Computed values

We ran r2SCAN meta-GGA on LiSmSe2 (R-3m) and found that its mass per unit volume is 5.40 g/cm3 and its E_compound − E_competing phases is -25 meV atom⁻¹.
We ran r2SCAN+rVV10, with independent particles on Ge₂Te₃ (P3̄1m) and found that its extinction coefficient k of the film at 365 nm is 2.71 and its Re(ñ) of the film at 365 nm is 3.69.
We ran r2SCAN meta-GGA on Hf₅TiC₆ (C2/m) and found that its ħω_p (r²SCAN) is 3.66 eV, its r2SCAN square-wire resistivity ρ (w = 8 nm, T = 300 K) is 49.8 μΩ·cm, its ρph(77 K) from Ziman's formula with r2SCAN is 1.02 μΩ·cm, its Drude momentum relaxation time at T = 300 K calculated with r²SCAN is 24.5 fs, its r2SCAN phonon-limited TCR at 300 K is 0.499 % per K and its resistivity ratio of the least conductive to the most conductive direction at the r2SCAN level is 1.02.
When the (01-12) surface of HfTi2C3 (P-3m1) is calculated with r2SCAN meta-GGA, the specific surface energy is 1.76 J m-2.